{"compound": "bare Ru(0001) surface versus a methylated amorphous SiO₂ surface used to model SiOCH, with 2.8 Si-CH₃ and 1.4 OH per nm²", "system": "initial uptake of (1-ethyl-1,4-cyclohexadiene)(ethylbenzene)ruthenium after the inhibitor butanal (100 Pa; a layer with a one-molecule gap in each cell wherever it stays), precursor at 10 Pa", "method": "transition-state theory on rev-vdW-DF2//r2SCAN+rVV10 (no better than guessing on published processes)", "remark": "this method missed its lab check on sticking probabilities; first steps on ideal surfaces, not a film's selectivity; one patch of a glass that a learned potential made; the limits are for a further step that takes 1 s or no time; the slab may have a lower form; this approach missed its lab check on selectivity; uptake on Ru(0001) is rough; uptake on SiOCH may be too low", "lower limit of log10 of the uptake-rate ratio Ru(0001)/SiOCH at 150 °C": -3.2, "lower limit of log10 of the uptake-rate ratio Ru(0001)/SiOCH at 250 °C": -2.1, "lower limit of log10 of the uptake-rate ratio Ru(0001)/SiOCH at 350 °C": -1.4, "upper bound of log_10(r_Ru(0001)/r_SiOCH), r = uptake rate, at 150 °C": -0.7, "upper bound of log_10(r_Ru(0001)/r_SiOCH), r = uptake rate, at 250 °C": 2.5, "upper bound of log_10(r_Ru(0001)/r_SiOCH), r = uptake rate, at 350 °C": 3.9}